DFT (r2SCAN) gives CaNb2O6 [Pbcn] a density of states effective mass for electrons of 12 m0, a N_c at room temperature of 1e+21 per cm³, an energy separation to the next conduction band of 0.00 eV, a valence-band hole effective mass of 3.6 m0, a hole DOS mass m_dh of 5.5 m0 and a VB effective density of states at room temperature of 3.2e+20 per cm³.

r2SCAN+rVV10 gives C24H14 [P21/c] a density of states effective mass for electrons of 4.0 m0, a N_c at room temperature of 2e+20 per cm³, an energy separation to the next conduction band of 0.00 eV, a valence-band hole effective mass of 4.8 m0, a hole DOS mass m_dh of 8.9 m0 and a VB effective density of states at room temperature of 6.6e+20 per cm³.

DFT (r2SCAN) predicts that monoclinic KCoZrS3 [#11] has a density of states effective mass for electrons of 0.94 m0, a N_c at room temperature of 2.3e+19 per cm³, an E(next same-spin CB) − E(lowest CB) of 0.26 eV, a valence-band hole effective mass of 5.6 m0, a hole DOS mass m_dh of 11 m0 and a VB effective density of states at room temperature of 8.9e+20 per cm³.

DFT (r2SCAN) gives monoclinic CoV2Se4 [#12] a density of states effective mass for electrons of 1.5 m0, a N_c at room temperature of 4.8e+19 per cm³, an E(next same-spin CB) − E(lowest CB) of 0.00 eV, a valence-band hole effective mass of 0.71 m0, a hole DOS mass m_dh of 0.79 m0 and a VB effective density of states at room temperature of 1.8e+19 per cm³.

DFT (r2SCAN) predicts that orthorhombic LiZn2F5 [#63] has a density of states effective mass for electrons of 0.55 m0, a N_c at room temperature of 1e+19 per cm³, an energy separation to the next conduction band of 1.34 eV, a valence-band hole effective mass of 3.2 m0, a hole DOS mass m_dh of 7.2 m0 and a VB effective density of states at room temperature of 4.9e+20 per cm³.

DFT (r2SCAN) predicts that monoclinic Ta2CoRhSn2 [#6] has a density of states effective mass for electrons of 1.4 m0, a N_c at room temperature of 4.3e+19 per cm³, an energy separation to the next conduction band of 0.19 eV, a valence-band hole effective mass of 1.5 m0, a hole DOS mass m_dh of 2.1 m0 and a VB effective density of states at room temperature of 7.5e+19 per cm³.

r2SCAN+rVV10 gives monoclinic RbNaPuS3 [#11] a density of states effective mass for electrons of 11 m0, a N_c at room temperature of 9.1e+20 per cm³, an E(next same-spin CB) − E(lowest CB) of 0.00 eV, a separation between E_c↑ and E_c↓ of 1.29 eV, a valence-band hole effective mass of 1.0 m0 and a hole DOS mass m_dh of 1.4 m0.

DFT (r2SCAN) predicts that keutschite (AgCu2AsS4) has a density of states effective mass for electrons of 0.15 m0, a N_c at room temperature of 1.5e+18 per cm³, an energy separation to the next conduction band of 1.45 eV, a valence-band hole effective mass of 0.61 m0, a hole DOS mass m_dh of 0.71 m0 and a VB effective density of states at room temperature of 1.5e+19 per cm³.

r2SCAN+rVV10 gives monoclinic C6H18SSi2 [#15] a density of states effective mass for electrons of 0.56 m0, a N_c at room temperature of 1e+19 per cm³, an energy separation to the next conduction band of 0.90 eV, a valence-band hole effective mass of 8.1 m0, a hole DOS mass m_dh of 13 m0 and a VB effective density of states at room temperature of 1.1e+21 per cm³.

DFT (r2SCAN) gives triclinic Cu2WO4 [#2] a density of states effective mass for electrons of 5.9 m0, a N_c at room temperature of 3.6e+20 per cm³, an energy separation to the next conduction band of 0.00 eV, a valence-band hole effective mass of 9.4 m0, a hole DOS mass m_dh of 8.8 m0 and a VB effective density of states at room temperature of 6.5e+20 per cm³.

DFT (r2SCAN) gives marcasite-type ruthenium diantimonide a density of states effective mass for electrons of 1.3 m0, a N_c at room temperature of 3.8e+19 per cm³, an energy separation to the next conduction band of 0.51 eV, a valence-band hole effective mass of 0.44 m0, a hole DOS mass m_dh of 0.70 m0 and a VB effective density of states at room temperature of 1.5e+19 per cm³.

r2SCAN+rVV10 predicts that triclinic InSe3 [#1] has a density of states effective mass for electrons of 0.65 m0, a N_c at room temperature of 1.3e+19 per cm³, an energy separation to the next conduction band of 0.67 eV, a valence-band hole effective mass of 1.1 m0, a hole DOS mass m_dh of 1.8 m0 and a VB effective density of states at room temperature of 6.2e+19 per cm³.

r2SCAN+U predicts that monoclinic Ba2Co2ClF7 [#11] has a density of states effective mass for electrons of 26 m0, a N_c at room temperature of 3.3e+21 per cm³, an E(next same-spin CB) − E(lowest CB) of 0.00 eV, a separation between E_c↑ and E_c↓ of 0.08 eV, a valence-band hole effective mass of 11 m0 and a hole DOS mass m_dh of 9.9 m0.

DFT (r2SCAN) gives monoclinic rubidium thiobarbiturate [#12] a density of states effective mass for electrons of 5.0 m0, a N_c at room temperature of 2.8e+20 per cm³, an energy separation to the next conduction band of 0.15 eV, a valence-band hole effective mass of 2.4 m0, a hole DOS mass m_dh of 3.9 m0 and a VB effective density of states at room temperature of 1.9e+20 per cm³.

DFT (r2SCAN) gives monoclinic YSiS3 [#14] a density of states effective mass for electrons of 3.5 m0, a N_c at room temperature of 1.6e+20 per cm³, an energy separation to the next conduction band of 0.00 eV, a valence-band hole effective mass of 1.2 m0, a hole DOS mass m_dh of 1.4 m0 and a VB effective density of states at room temperature of 4.2e+19 per cm³.

r2SCAN+rVV10 predicts that rhombohedral Tl3ZrSb3S8 [#166] has a density of states effective mass for electrons of 0.19 m0, a N_c at room temperature of 2.1e+18 per cm³, an energy separation to the next conduction band of 0.57 eV, a valence-band hole effective mass of 0.44 m0, a hole DOS mass m_dh of 0.96 m0 and a VB effective density of states at room temperature of 2.3e+19 per cm³.

DFT (r2SCAN) predicts that Nd3RuO7 [Amm2] has a density of states effective mass for electrons of 3.4 m0, a N_c at room temperature of 1.6e+20 per cm³, an E(next same-spin CB) − E(lowest CB) of 0.01 eV, a valence-band hole effective mass of 13 m0, a hole DOS mass m_dh of 9.5 m0 and a VB effective density of states at room temperature of 7.3e+20 per cm³.

DFT (r2SCAN) predicts that AgAlSe2 [R-3m] has a density of states effective mass for electrons of 0.20 m0, a N_c at room temperature of 2.3e+18 per cm³, an energy separation to the next conduction band of 2.98 eV, a valence-band hole effective mass of 0.56 m0, a hole DOS mass m_dh of 2.4 m0 and a VB effective density of states at room temperature of 9.5e+19 per cm³.

DFT (r2SCAN) predicts that tetragonal LiZnAsS4 [#82] has a density of states effective mass for electrons of 1.2 m0, a N_c at room temperature of 3.2e+19 per cm³, an energy separation to the next conduction band of 1.70 eV, a valence-band hole effective mass of 1.3 m0, a hole DOS mass m_dh of 2.0 m0 and a VB effective density of states at room temperature of 7.1e+19 per cm³.

r2SCAN+rVV10 gives rhombohedral Hf3ZrSe8 [#166] a density of states effective mass for electrons of 1.1 m0, a N_c at room temperature of 2.9e+19 per cm³, an energy separation to the next conduction band of 0.00 eV, a valence-band hole effective mass of 0.37 m0, a hole DOS mass m_dh of 0.92 m0 and a VB effective density of states at room temperature of 2.2e+19 per cm³.

r2SCAN+rVV10 gives tetragonal K2MgSnSe4 [#121] a density of states effective mass for electrons of 0.43 m0, a N_c at room temperature of 7.1e+18 per cm³, an energy separation to the next conduction band of 2.28 eV, a valence-band hole effective mass of 0.98 m0, a hole DOS mass m_dh of 3.0 m0 and a VB effective density of states at room temperature of 1.3e+20 per cm³.

r2SCAN+U+rVV10 gives monoclinic RbCrI3 [#15] a density of states effective mass for electrons of 5.0 m0, a N_c at room temperature of 2.8e+20 per cm³, an E(next same-spin CB) − E(lowest CB) of 0.00 eV, a separation between E_c↑ and E_c↓ of 0.02 eV, a valence-band hole effective mass of 5.6 m0 and a hole DOS mass m_dh of 4.6 m0.

DFT (r2SCAN) predicts that rhombohedral Ag6VF12 [#148] has a density of states effective mass for electrons of 6.6 m0, a N_c at room temperature of 4.2e+20 per cm³, an E(next same-spin CB) − E(lowest CB) of 0.15 eV, a valence-band hole effective mass of 17 m0, a hole DOS mass m_dh of 19 m0 and a VB effective density of states at room temperature of 2.1e+21 per cm³.

DFT (r2SCAN) predicts that orthorhombic Bi4O4Se3 [#38] has a density of states effective mass for electrons of 0.92 m0, a N_c at room temperature of 2.2e+19 per cm³, an energy separation to the next conduction band of 0.95 eV, a valence-band hole effective mass of 0.54 m0, a hole DOS mass m_dh of 1.3 m0 and a VB effective density of states at room temperature of 3.9e+19 per cm³.